First-principles data

amorphous oxide with a metal composition of In:Ga:Zn = 5:1:6, In atom (with a share of the trapped electrons; neighbours O at 2.17, 2.19, 2.20, 2.27 and 2.38 Å; nearest metal Zn at 2.71 Å; 2.01 Å from the defect) at an O vacancy holding one H (charge -1; as H on metal; the missing O was bonded to 1 In, 1 Ga and 2 Zn; nearest metals Ga at 1.5 Å, Zn at 1.9 Å, In at 2.0 Å, Zn at 2.7 Å and Zn at 2.8 Å) by r2SCAN (remark: not checked against measurements; a learned potential made the glass; it may ionize in a larger cell; metals trap two of the electrons, and in HSE06 such forms are almost never as stable as charge +1; without the cell's charged background, about 0.2 eV higher per unit of positive charge; with the core hole its sign may differ) → initial-state In 1s binding-energy shift (relative to its element's mean in the defect-free film) 0.31 eV, initial-state In 1s binding-energy shift (relative to the same atom without the defect) 0.39 eV
amorphous oxide with a metal composition of In:Ga:Zn = 3:1:1, In atom (bonded to 6 O; 3.85 Å from the defect) at interstitial H (charge -1; as H on metal; nearest metals In at 1.8 Å, In at 2.0 Å, Ga at 3.2 Å, Zn at 3.3 Å and Ga at 3.5 Å) by r2SCAN (remark: not checked against measurements; a learned potential made the glass; usually not the lowest form at this charge; without the cell's charged background, about 0.2 eV higher per unit of positive charge; with the core hole its sign may differ) → initial-state In 1s binding-energy shift (relative to its element's mean in the defect-free film) -0.19 eV, initial-state In 1s binding-energy shift (relative to the same atom without the defect) -0.15 eV
amorphous oxide with a metal composition of In:Ga:Zn = 4:1:1, In atom (bonded to 6 O; 3.61 Å from the defect) at an O vacancy (charge 0; the missing O was bonded to 3 In and 2 Zn; nearest metals In at 1.5 Å, In at 2.3 Å, In at 2.4 Å, Zn at 2.4 Å and Zn at 2.5 Å) by r2SCAN (remark: not checked against measurements; a learned potential made the glass; with the core hole its sign may differ) → initial-state In 1s binding-energy shift (relative to its element's mean in the defect-free film) -0.51 eV, initial-state In 1s binding-energy shift (relative to the same atom without the defect) -0.08 eV
amorphous In2O3, In atom (bonded to 5 O; to 6 O without the defect; 3.04 Å from the defect) at interstitial H (charge +1; as a hydroxyl; nearest metals In at 2.5 Å, In at 2.6 Å, In at 2.7 Å, In at 2.8 Å and In at 3.0 Å) by r2SCAN (remark: not checked against measurements; a learned potential made the glass; without the cell's charged background, about 0.2 eV higher per unit of positive charge; with the core hole its sign may differ) → initial-state In 1s binding-energy shift (relative to its element's mean in the defect-free film) -0.01 eV, initial-state In 1s binding-energy shift (relative to the same atom without the defect) 0.07 eV